Computed values

Calculations on SnIBr in Pnma with r2SCAN+rVV10 yield an average volume per atom of 34 Å3/atom.

Calculations on trigonal SrPb2As2 (strontium lead arsenide) in P-3m1 with r2SCAN yield a theoretical density of 6.83 g/cc, a formation energy ΔEcp relative to the most competing phases of 9 meV per atom and a crystal binding energy relative to isolated atoms of 3.32 eV/atom.

With r2SCAN+rVV10, we obtain for trigonal YInP2 (yttrium indium phosphide) in P3m1 a formation energy from the elements of -0.9 eV/atom.

Calculations on Ag4ICl5 in C2/m with r2SCAN+D4 yield a theoretical density of 5.23 g/cc.

With r2SCAN+rVV10, we obtain for trigonal YGaI (yttrium gallium iodide) in P-3m1 a theoretical density of 5.53 g/cc, a formation energy ΔEcp relative to the most competing phases of -72 meV per atom and a total DOS at the Fermi energy of 0.21 per eV per atom.

With r2SCAN, we obtain for SrPdGe3 in I4mm a formation energy from the elements of -0.6 eV/atom.

Calculations on Cs2RbLuF6 in P21/c with r2SCAN yield a net magnetization of 0.0 μ_B/atom.

With r2SCAN, we obtain for SrYbPbH2 in I4mm a calculated bandgap energy of 0.0 eV.

With r2SCAN, we obtain for monoclinic Ba2CaNbO5(OH) in Cm a net magnetization of 0.0 μ_B/atom.

Calculations on cubic KBaN (potassium barium nitride) in F-43m with r2SCAN yield an average volume per atom of 24 Å3/atom.

With r2SCAN+rVV10, we obtain for orthorhombic RbCuTe (rubidium copper telluride) in Pmma a net magnetization of 0.0 μ_B/atom.

Calculations on rhombohedral Na4AuPbSb (sodium gold lead antimonide) in R3m with PBE yield an average volume per atom of 27 Å3/atom.

Calculations on cubic RaCeO3 (radium cerium oxide) in Pm-3m with r2SCAN yield a formation energy from the elements of -3.4 eV/atom.

With r2SCAN+rVV10, we obtain for tetragonal Li-Cu-Al compound Li2CuAl in P42/mmc a theoretical density of 3.19 g/cc, a crystal binding energy relative to isolated atoms of 2.88 eV/atom and a total DOS at the Fermi energy of 0.307 per eV per atom.

With r2SCAN, for one domain at 0 K, we obtain for orthorhombic LiBe2BS4 in Pmn21 a magnitude of the longitudinal piezoelectric coefficient d33 along c of 0.3 pC/N.

Calculations on Tc5ZnGa3Si6 in Cc with HSE06 yield a calculated direct band gap of 1.44 eV.